According to r2SCAN+rVV10, Mo2WO7 [Pc] (remark: the magnetic order is undecided) has a magnetic moment per atom of 0.01 μB per atom.
At the HSE level, V2MoO5 [C2/c] shows a cell volume per atom of 10.8 Å3/atom.
According to r2SCAN+rVV10, AlTiS3 [C2/m] (remark: the magnetic order is undecided) has a magnetic moment per atom of 0.07 μB per atom.
At the r2SCAN+U level, ZrRhMnO5 [R3m] shows a cell volume per atom of 13.0 Å3/atom.
At the r²SCAN level, TiU2C2 [P2/c] (remark: the magnetic order is undecided) shows a magnetic moment per atom of 0.00 μB per atom.
According to r²SCAN, AgSbS2 [P21/c] has a magnetic moment per atom of 0.00 μB per atom.
According to r2SCAN+U, V3O4 [P2/c] has a crystal density of 4.85 g/cm3 and a signed distance to the hull of all other phases (positive above) of 47 meV per atom.
At the r²SCAN level, Mn2CaN2 [P-3m1] shows a shear modulus G of 73 GPa and a modulus of elasticity of 181 GPa.
According to r²SCAN, NbOF [P2/m] (remark: the magnetic order is undecided) has a largest site-resolved magnetic moment of 0.40 μB, a volume magnetization μ0M of 0.00 T, a Fermi-level spin polarization magnitude of 0.00 % and an E(lowest non-FM order) − E(FM) of -3 meV per magnetic atom.
At the r²SCAN level, RuY2O5 [P21/c] (remark: the magnetic order is undecided) shows a magnetic moment per atom of 0.25 μB per atom.
According to the RPA on formation and cohesion (on r2SCAN's orbitals), CoPSe [Pmn21] has an E_coh (RPA) of 3.79 eV per atom.
At the r²SCAN level, PdNb2Sc [P4/mmm] shows a crystal density of 7.67 g/cm3, a signed distance to the hull of all other phases (positive above) of 259 meV per atom, an E_coh of 5.44 eV per atom and a DOS at EF of 1.10 per eV per atom.
At the r²SCAN level, Zn2AgF6 [P42/mnm] shows a calculated energy gap of 0.75 eV.
At the r2SCAN+rVV10 level, AuSr2Sb [Fm-3m] shows a cell volume per atom of 30.1 Å3/atom.
According to r²SCAN, ZrGa2NiN4 [P3m1] has a cell volume per atom of 11.1 Å3/atom.
At the r²SCAN level, NiCaLi2S3 [R3m] shows a cell volume per atom of 16.9 Å3/atom.
According to r²SCAN, Pt7Pd [Fm-3m] has a crystal density of 20.08 g/cm3, a signed distance to the hull of all other phases (positive above) of -3 meV per atom and an E_coh of 5.50 eV per atom.
According to GGA-PBEsol, CoFe3La2Ge4 [C222] has a magnetic moment per atom of 0.00 μB per atom.
According to r²SCAN, TaZrSc2N5 [Cm] has a calculated energy gap of 1.93 eV.
According to r²SCAN, Sr4TaP [P21/m] (remark: the magnetic order is undecided) has a magnetic moment per atom of 0.01 μB per atom.
At the r2SCAN+rVV10 level, BiCo2Hf [P3] shows a cell volume per atom of 17.3 Å3/atom.
According to r2SCAN+DMFT at 600 K, paramagnetic, TcO3 [Pm-3m] (double counting: following, bands: r2scan, kelvin: 600) has a paramagnetic DMFT band gap of 0.0 eV and a mass renormalisation factor within DMFT of 1.11.
According to r2SCAN+rVV10, BiInNb3 [P4/nmm] has a signed distance to the hull of all other phases (positive above) of 30 meV per atom and a DOS at EF of 0.62 per eV per atom.
According to r2SCAN+rVV10, In2BiTe4 [I4/m] has a magnetic moment per atom of 0.00 μB per atom.